DFT results

Formula; Symmetry; System; Functional; Remark; Result
WSe₂; -; recoiling Se atom, 2H stacking, PKA with 3 bonded W, 150-atom cell, 0 K, lattice from r2SCAN+rVV10, launched along [0.8 -1 0.2 -0.14] (60° from a bonded neighbour), path 1.5 Å from the Se atom 3.0 Å in front, one trajectory with 15.7 eV recoil energy; r2SCAN meta-GGA; "not checked against measurements; may be off, as a trajectory didn't conserve energy well"; potential energy over the perfect crystal's (at the trajectory's highest frame) 12.23 eV
BN; F4̄3m; recoiling N atom, E_PKA = 35.7 eV, one run, T = 0 K, 184 atoms, CN = 4 (B), initial velocity along [-0.2 -1 -0.57], 29° off the PKA→bonded neighbor vector, impact parameter b = 0.8 Å to B 1.4 Å ahead; HSE06 on r2SCAN geometries; not checked against measurements; potential energy over the perfect crystal's (at the trajectory's highest frame) 29.78 eV
AlAs; F4̄3m; recoiling Al atom, 9.95 eV PKA bonded to 4 As, 144-atom supercell, 0 K, recoil along [0.34 0.92 -1], 49° from the direction to a bonded neighbor, impact parameter 1.0 Å relative to the Al atom 3.9 Å ahead, single trajectory; r2SCAN molecular dynamics; -; "potential energy over the perfect crystal's (at 37.57 fs) 5.24 eV; potential energy over the perfect crystal's (at 55.51 fs) 6.87 eV; potential energy over the perfect crystal's (at 80.81 fs) 7.62 eV; potential energy over the perfect crystal's (at 124.64 fs) 8.27 eV; potential energy over the perfect crystal's (at 183.08 fs) 7.08 eV; potential energy over the perfect crystal's (at 270.73 fs) 7.24 eV"
GaSb; F4̄3m; recoiling Ga atom, single 14.3 eV recoil event, 4 Sb nearest neighbours, 144-atom supercell at 0 K, initial velocity ~3° from [111] and 3° from the vector to one of those neighbours, aimed to miss the Sb atom 2.6 Å ahead by 0.1 Å; RPBE on r2SCAN geometries; "not checked against measurements; the pseudopotentials are a few % off in the closest collision"; potential energy over the perfect crystal's (at the trajectory's highest frame) 10.95 eV
GaN; P6₃mc; recoiling Ga atom, wurtzite, knock-on atom bonded to 4 N, 192-atom cell, 0 K, recoil along [-0.52 1 -0.48 0.13] (41° from a bond direction), path passing 0.5 Å from the Ga atom 3.2 Å ahead, one 46.9 eV trajectory; r2SCAN molecular dynamics; -; "potential energy over the perfect crystal's (at 59.12 fs) 31.31 eV; potential energy over the perfect crystal's (at 87.86 fs) 33.71 eV; potential energy over the perfect crystal's (at 128.75 fs) 36.38 eV; potential energy over the perfect crystal's (at 194.39 fs) 30.59 eV; potential energy over the perfect crystal's (at 291.94 fs) 29.30 eV; potential energy over the perfect crystal's (at 434.96 fs) 26.23 eV"
AlSb; F-43m; recoiling Sb atom, bonded to 4 Al, 144-atom cell at 0 K, kicked along [0.32 -0.48 1], 26° from pointing at a bonded neighbour, on a line that passes 1.2 Å from the Al atom 2.4 Å ahead, one trajectory after a recoil of 14.3 eV; HSE06 on r2SCAN geometries; not checked against measurements; potential energy over the perfect crystal's (at the trajectory's highest frame) 12.08 eV
Si₂N₂O; -; recoiling O atom, sinoite phase, lattice parameters c < b < a, knock-on atom bound to 2 Si, supercell of 200 atoms at 0 K, launched with 18.8 eV in the [-0.18 0.26 1] direction, 61° from head-on toward a bonded neighbour, N atom 2.5 Å ahead and 1.3 Å off the launch line, single run; RPBE on r2SCAN geometries; not checked against measurements; potential energy over the perfect crystal's (at the trajectory's highest frame) 14.12 eV
Sb₂Te₃; -; recoiling Te atom, tetradymite structure, site with 6 Sb neighbours, 140 atoms, T = 0 K, r2SCAN+rVV10 lattice, knock-on along [0.66 -1 0.34 -0.02] at 48° to the closest bond direction, path passing 0.9 Å from the Te atom 4.2 Å ahead, one run, E_PKA = 15.7 eV; HSE06 on r2SCAN geometries; not checked against measurements; potential energy over the perfect crystal's (at the trajectory's highest frame) 11.76 eV
Si3N4; -; recoiling Si atom, β-Si3N4 structure, bonded to 4 N, 182-atom cell at 0 K, kicked about 3° off [0001], 31° from pointing at a bonded neighbour, on a line that passes 0.1 Å from the Si atom 2.9 Å ahead, one trajectory after a recoil of 106 eV; r2SCAN meta-GGA; not checked against measurements; potential energy over the perfect crystal's (at the trajectory's highest frame) 76.23 eV
ordered In₀.₅Ga₀.₅As; -; recoiling In atom, CuAu-ordered zinc blende, PKA bonded to 4 As, 144-atom supercell, 0 K, recoil along [0.59 -0.24 1], 47° from the nearest bond direction, impact parameter 1.1 Å to the As atom 4.7 Å ahead, single trajectory at E_PKA = 13.1 eV; r2SCAN molecular dynamics; -; "potential energy over the perfect crystal's (at 7.61 fs) 0.50 eV; potential energy over the perfect crystal's (at 10.05 fs) 0.83 eV; potential energy over the perfect crystal's (at 15.06 fs) 1.63 eV; potential energy over the perfect crystal's (at 22.98 fs) 2.71 eV; potential energy over the perfect crystal's (at 34.41 fs) 3.13 eV; potential energy over the perfect crystal's (at 49.86 fs) 4.07 eV"